When I2 Se1 (#136) is calculated with optB86b-vdW, the formation energy is 0.11 eV per atom. When C4 Mn1 Sc3 (#71) is calculated with r2SCAN, the formation energy is -0.55 eV per atom. We ran PBE on As1 Li1 Sm1 (#129) and found that its formation energy is -1.03 eV per atom. We ran r2SCAN on Ga1 Nb5 Sn2 (#140) and found that its formation energy is -0.31 eV per atom. We ran HSE06 on AcCoO3 (Imma) and found that its formation energy is -2.44 eV per atom. When C1 Li1 Ni3 (#221) is calculated with r2SCAN, the formation energy is -0.03 eV per atom. When Bi2 Li4 Sn1 Yb3 (#107) is calculated with r2SCAN+rVV10, the formation energy is -0.69 eV per atom. When Ag2HgO2 (C2/c) is calculated with r2SCAN+rVV10, the formation energy is -0.23 eV per atom. When Bi1 Cu1 O1 S1 (#129) is calculated with HSE06+D3, the formation energy is -0.78 eV per atom. When Br1 Co1 I1 (#33) is calculated with r2SCAN, the formation energy is -0.46 eV per atom. We ran rev-vdW-DF2 on Ac1 Ba2 Li2 N3 (#156) and found that its formation energy is -0.68 eV per atom. When Sb2 Sn2 Te5 (#164) is calculated with r2SCAN+rVV10, the formation energy is -0.20 eV per atom.